Computed values

Mg4N6NbTa (C2)
functional: DFT-HSE06
calculated smallest direct gap: 2.375 eV

InTe2Tl (I-4m2)
functional: evGW0@r²SCAN
calculated smallest direct gap: 1.530 eV